Calculated properties

r2SCAN+rVV10 predicts that selenium dioxide (space group P2_1/m, monoclinic) has a theoretical band gap of 0.0 eV.
r2SCAN+rVV10 gives Bi5 Li4 Na5 S12 (space group P3m1, trigonal) a magnetic moment of 0.0 μB per atom.
hybrid DFT (HSE06) predicts that Cs2KYCl6 (space group Fm-3m) has a volume of 36 Å³ per atom.
DFT-PBE predicts that PbI2 (space group P3m1) has a density of 5.15 g/cm³, an energy above competing phases of -674 meV/atom and a cohesive energy of 2.53 eV/atom. Experimentally, PbI2 (2H, P-3m1) has a density of 6.16 g/cm³. Experimentally, PbI2 (P-3m1) has a cohesive energy of 139.7 kcal/mol.
r2SCAN+rVV10 gives Bi1 Sc2 (space group P4/nmm, tetragonal) a theoretical band gap of 0.0 eV.
r2SCAN+rVV10 gives C1 Cl3 N1 (space group Pnma, orthorhombic) a volume of 24 Å³ per atom.
DFT (r2SCAN) predicts that TcO(SO4) (space group C2/c) has a formation energy of -1.4 eV per atom.
DFT (r2SCAN) gives KHgAs (space group P63/mmc) a magnetic moment of 0.0 μB per atom.
DFT-PBE gives Cs1 F3 Tl1 (space group Fm-3m, cubic) a formation energy of -2.2 eV per atom.
DFT (r2SCAN) gives Cu1 Mn1 O5 P1 (space group C2/c, monoclinic) a formation energy of -1.9 eV per atom.
DFT (r2SCAN) gives Fe1 K1 N2 (space group C2/c, monoclinic) a volume of 17 Å³ per atom.
DFT-PBE predicts that Ge1 Sb1 Ti1 (space group P4/nmm, tetragonal) has a formation energy of -0.4 eV per atom.
DFT-PBE gives sulvanite Cu3VS4 (space group P-43m, cubic) a magnetic moment of 0.0 μB per atom.
DFT-PBE gives C4 Si1 Ta4 Ti1 (space group P6_3mc, hexagonal) a density of 11.62 g/cm³, an energy above competing phases of 33 meV/atom, a cohesive energy of 8.02 eV/atom and a states at Fermi level of 0.44 per eV per atom.
r2SCAN+rVV10 predicts that Al2 As2 K2 O7 (space group Imm2, orthorhombic) has a magnetic moment of 0.0 μB per atom.
r2SCAN+rVV10 gives C1 Cl4 F4 Ta1 (space group P1, triclinic) a volume of 21 Å³ per atom.